Calculated properties

LDA on r2SCAN+rVV10 geometries predicts that a shorted capacitor of polar (Pca21) Hf0.5Zr0.5O2 (111) between Rh(111) electrodes (6 cation planes thick, ordered alloy, fcc Rh strained to fit the film, abrupt single-domain model, polarization counted from cubic fluorite, with 1 O added for each outermost cation at its top interface, polarized away from the top interface) (remark: not checked against measurements) has an out-of-plane electric field in the film (negative if it opposes the polarization) of -3.6 MV/cm.
PBEsol on r2SCAN+rVV10 geometries predicts that a zero-bias junction of FE HfO2(001) (Pca2_1) with N-terminated NbN(111) on both sides (8 cation layers, rock-salt NbN strained to match the film, abrupt interfaces, single domain, polarization referenced to cubic fluorite) (remark: not checked against measurements; an electrode reconstructed) has an out-of-plane electric field in the film (negative if it opposes the polarization) of 7.7 MV/cm.
r2SCAN+rVV10 predicts that a shorted capacitor of polar (Pca21) HfO2 (001) between Ti-ended TiN(111) electrodes (8 cation planes thick, rock-salt TiN strained to fit the film, abrupt single-domain model, polarization counted from cubic fluorite, with 1/2 O added and 1/2 H added for each outermost cation at its top interface, polarized toward the top interface) (remark: not checked against measurements) has an out-of-plane electric field in the film (negative if it opposes the polarization) of 0.2 MV/cm.
r2SCAN+rVV10 predicts that a polar orthorhombic Hf0.5Zr0.5O2(001) thin film (space group Pca2_1) with silicon-terminated CoSi2(001) top and bottom electrodes shorted together (8 cation planes thick, ordered alloy, fluorite-type CoSi2 strained to fit the film, abrupt single-domain model, polarization counted from cubic fluorite, with 1/2 H added for each outermost cation at its top interface, polarized toward the top interface) (remark: not checked against measurements; the electrode is strained by up to 5.1%) has an out-of-plane electric field in the film (negative if it opposes the polarization) of -2.7 MV/cm.
PBEsol on r2SCAN+rVV10 geometries predicts that a shorted metal-ferroelectric-metal structure of Pca2_1 Hf0.5Zr0.5O2(111) with Ru(0001) as top and bottom electrodes (6-cation-plane ordered-alloy film, hcp Ru electrodes strained to the film's in-plane lattice, abrupt monodomain model, P referenced to cubic fluorite, top electrode's interfacial plane replaced by Al, polarization directed toward the top interface) (remark: not checked against measurements) has an out-of-plane electric field in the film (negative if it opposes the polarization) of -2.2 MV/cm.
PBEsol on r2SCAN+rVV10 geometries predicts that a shorted capacitor of polar (Pca21) ZrO2 (001) between Ti-ended TiN(111) electrodes (8 cation planes thick, rock-salt TiN strained to fit the film, abrupt single-domain model, polarization counted from cubic fluorite, with 1/2 H added for each outermost cation at its top interface, polarized toward the top interface) (remark: not checked against measurements) has an out-of-plane electric field in the film (negative if it opposes the polarization) of -1.5 MV/cm.
PBEsol on r2SCAN+rVV10 geometries gives a wurtzite-phase Al0.86Sc0.14N (0001) layer between two grounded W-terminated WN (0001) contacts (t = 8 cation layers, ordered zigzag chains of minority cations, WN (NiAs type) strained to film, monodomain, abrupt interfaces) (remark: not checked against measurements) an out-of-plane electric field in the film (negative if it opposes the polarization) of 4.0 MV/cm.
RPBE on r2SCAN+rVV10 geometries predicts that a metal–ferroelectric–metal stack (P4mm PbTiO3 (001) film, VN (001) electrodes, short-circuited) (16 cation planes thick, ending in TiO2 below and PbO above, rock-salt VN strained to fit the film, abrupt single-domain model, polarized away from the top interface) (remark: not checked against measurements; the electrode is strained by up to 5.3%; sensitive to the k-mesh; carriers spilled into the film in r2SCAN+rVV10, so barriers and fields reflect a pinned band edge, not the interface) has an out-of-plane electric field in the film (negative if it opposes the polarization) of -0.3 MV/cm.
RPBE on r2SCAN+rVV10 geometries gives a shorted metal-ferroelectric-metal structure of Pca2_1 ZrO2(111) with Ru(0001) as top and bottom electrodes (6 cation planes thick, hcp Ru strained to fit the film, abrupt single-domain model, polarization counted from cubic fluorite, with 1/2 O added for each outermost cation at its top interface, polarized toward the top interface) (remark: not checked against measurements) an out-of-plane electric field in the film (negative if it opposes the polarization) of 3.2 MV/cm.
self-consistent HSE06 on r2SCAN+rVV10 geometries predicts that a shorted metal-ferroelectric-metal structure of Pca2_1 ZrO2(001) with Al(111) as top and bottom electrodes (monodomain ferroelectric 8 cation layers thick, fcc Al strained to be commensurate with it, sharp interfaces, zero of polarization at cubic fluorite) (remark: not checked against measurements; the electrode is strained by up to 6.5%; a hybrid is unreliable in the metal) has an out-of-plane electric field in the film (negative if it opposes the polarization) of 1.5 MV/cm.
PBEsol on r2SCAN+rVV10 geometries gives a zero-bias junction of FE Hf0.5Zr0.5O2(001) (Pca2_1) with Ti-terminated TiN(111) on both sides (8 cation layers, ordered alloy, rock-salt TiN pseudomorphic to the film, abrupt, single domain, P = 0 for cubic fluorite, electrode metal of the first plane at the top interface substituted by Al, P pointing away from the top interface) (remark: not checked against measurements; the film became distorted at an interface) an out-of-plane electric field in the film (negative if it opposes the polarization) of -2.0 MV/cm.
TASK on r2SCAN+rVV10 geometries gives a shorted metal-ferroelectric-metal structure of Pca2_1 Hf0.5Zr0.5O2(001) with Mo(110) as top and bottom electrodes (8 cation planes thick, ordered alloy, bcc Mo strained to fit the film, abrupt single-domain model, polarization counted from cubic fluorite, with Ti in place of all the outermost cations at its top interface, polarized toward the top interface) (remark: not checked against measurements) an out-of-plane electric field in the film (negative if it opposes the polarization) of 3.5 MV/cm.